Simulation summary

crystal & case & theory & remark & reaction energy per molecule (from the uncoated surface and the gas, negative if favourable) [eV] \\
\hline
pristine (110) surface of rutile TiO$_{2}$ & ordered monolayer of the alcohol C12H26O (R-OH → RO* + H*, R = dodecyl, H* on a surface anion), 3.49 × 10¹⁴ molecules/cm², 2 per cell & optB88-vdW on rev-vdW-DF2 geometries & not checked against measurements; sensitive to the slab's thickness; protons moved, so the layer isn't quite the equation's product & -2.61 \\
hydroxylated (001) surface of monoclinic HfO$_{2}$, with 7.6 bridging OH per square nanometre & ordered monolayer of the silanetriol C8H20O3Si (O-H* + R-Si(OH)3 → O-Si(OH)2R* + H2O, R = octyl), 3.79 × 10¹⁴ molecules/cm², 1 per cell & BEEF-vdW on rev-vdW-DF2 geometries & not checked against measurements; the silanes aren't cross-linked & -1.05 \\
bare (100) surface of TiC & ordered monolayer of the amine C12H27N (R-NH2 → RNH2*, R = dodecyl), 5.36 × 10¹⁴ molecules/cm², 1 per cell & optB88-vdW on rev-vdW-DF2 geometries & not checked against measurements & -2.14 \\
bare tetragonal SrTiO3(001), TiO2-ended & ordered monolayer of the sulfonic acid C6H6O3S (R-SO3H → RSO3* + H*, R = phenyl, H* on a surface anion), 4.95 × 10¹⁴ molecules/cm², 3 per cell & optB88-vdW on rev-vdW-DF2 geometries & not checked against measurements & -2.45 \\